Calculated properties

a shorted capacitor of wurtzite Al0.86Sc0.14N (0001) between WSi2(110) electrodes, 8 cation planes thick, ordered alloy with zigzag chains of the rarer cation, tetragonal WSi2 strained to fit the film, abrupt single-domain model, at the interface that the polarization points away from
functional: r2SCAN+rVV10
remark: not checked against measurements; the electrode is strained by up to 7.7%; an electrode reconstructed
interface distance d from the film's terminal cations to the electrode's first atomic layer: 2.64 Å
intralayer buckling of the electrode's 1st layer: 1.18 Å
Bader charge summed over the near half of the electrode, per interface area: 4.83 e/nm²
average net Bader charge of the outermost N in the film: -2.23 e
furthest extent of the film's nitrogen beyond its last cation layer towards the electrode: 0.76 Å

a shorted capacitor of polar (Pca21) Hf0.5Zr0.5O2 (001) between W(110) electrodes, 8 cation planes thick, ordered alloy, bcc W strained to fit the film, abrupt single-domain model, polarization counted from cubic fluorite, with Mo in place of all the outermost cations and 1 O added for each outermost cation at its top interface, polarized away from the top interface, at the interface that the polarization points toward
functional: r2SCAN+rVV10
remark: not checked against measurements
interface distance d from the film's terminal cations to the electrode's first atomic layer: 2.57 Å
intralayer buckling of the electrode's 1st layer: 0.35 Å
Bader charge summed over the near half of the electrode, per interface area: 0.06 e/nm²
average net Bader charge of the outermost O in the film: -1.26 e
furthest extent of the film's oxygen beyond its last cation layer towards the electrode: 0.92 Å

polar Pca2_1 Hf0.5Zr0.5O2(001) slab between the (110) faces of two molybdenum electrodes shorted together, 8 cation planes thick, ordered alloy, bcc Mo strained to fit the film, abrupt single-domain model, polarization counted from cubic fluorite, with Ti in place of the metal of the electrode's first plane at its top interface, polarized toward the top interface, at the interface that the polarization points toward
functional: r2SCAN+rVV10
remark: not checked against measurements; the film reconstructed here
interface distance d from the film's terminal cations to the electrode's first atomic layer: 2.58 Å
intralayer buckling of the electrode's 1st layer: 0.49 Å
Bader charge summed over the near half of the electrode, per interface area: 5.69 e/nm²
average net Bader charge of the outermost O in the film: -1.40 e
furthest extent of the film's oxygen beyond its last cation layer towards the electrode: 1.47 Å

shorted capacitor with O-ended IrO2(100) electrodes on both sides of monoclinic (P21/c) HfO2 (001), 8 cation planes thick, clamped to the polar phase's lattice, twofold axis a along the polar phase's long axis, rutile IrO2 strained to fit the film, abrupt single-domain model, at the wider of its two interfaces
functional: r2SCAN+rVV10
remark: not checked against measurements; the electrode is strained by up to 5.1%; an electrode reconstructed; the film reconstructed here
interface distance d from the film's terminal cations to the electrode's first atomic layer: 1.77 Å
intralayer buckling of the electrode's 1st layer: 0.81 Å
Bader charge summed over the near half of the electrode, per interface area: -1.36 e/nm²
average net Bader charge of the outermost O in the film: -1.15 e
furthest extent of the film's oxygen beyond its last cation layer towards the electrode: 1.44 Å